We ran PET-OMat-S+D3(BJ) (machine-learned potential) on tetragonal Li1 Na1 Se1 (P4/nmm) and found that its bulk elastic modulus is 34 GPa.
When HgGaAlTe3Se (P1) is calculated with DFT (PBEsol), the bulk elastic modulus is 32 GPa.
When orthorhombic Mo5 Pt3 (Cmmm) is calculated with HSE06 hybrid DFT, the bulk elastic modulus is 302 GPa.
When CdPt5Sb (P4/mmm) is calculated with DFT (PBEsol), the bulk elastic modulus is 200 GPa.
When Ni2SnGe3 (Pn-3m) is calculated with HSE06 hybrid DFT, the bulk elastic modulus is 115 GPa.
When trigonal Hf1 S3 Se3 Sn2 (P3m1) is calculated with PET-OMat-S+D3(BJ) (machine-learned potential), the bulk elastic modulus is 38 GPa.
We ran DFT (PBEsol) on BaCa2Mg6Sb6 (P-31m) and found that its bulk elastic modulus is 41 GPa.
We ran MACE-MPA-0 (machine-learned potential) on BaSrHf3O8 (Cm) and found that its bulk elastic modulus is 104 GPa.
We ran optPBE-vdW on Cs6OS2 (P-3m1) and found that its bulk elastic modulus is 18 GPa.
We ran DFT (PBEsol) on orthorhombic S1 Se1 Te1 Zn3 (Imm2) and found that its bulk elastic modulus is 63 GPa.
When Ni5Ag3 (Cmmm) is calculated with PET-OMat-S (machine-learned potential), the bulk elastic modulus is 147 GPa.
We ran DFT (PBEsol) on orthorhombic Mg1 O3 Si1 (Ibam) and found that its bulk elastic modulus is 124 GPa. As measured, Mg1 O3 Si1 (perovskite, Pnma) has a bulk modulus of 258 GPa (K' assumed 4, DAC powder XRD).
We ran DFT (PBEsol) on Ti3Ta3C4N2 (P4mm) and found that its bulk elastic modulus is 314 GPa.
When ScPd4AlGa2 (P4/mmm) is calculated with MACE-MPA-0 (machine-learned potential) (remark: doubtful: it relaxed to a cell whose proportions differ from the given one's by over 8%), the bulk elastic modulus is 129 GPa.
We ran PET-OMat-S (machine-learned potential) on monoclinic C4 Hf1 Ta1 W4 (P2/m) and found that its bulk elastic modulus is 293 GPa.
We ran PET-OMAD-S (machine-learned potential) on tetragonal Mg1 Te5 Zn4 (I-4) and found that its bulk elastic modulus is 46 GPa.